MACE-MPA-0+D3(BJ) (machine-learned potential) predicts that trigonal In5Ga3Te4Se4 [#156] (-1.5% (0001) biaxial strain) has a strain energy per atom of 3.007 meV atom⁻¹ and an average in-plane stress (tensile positive) of -1.073 GPa.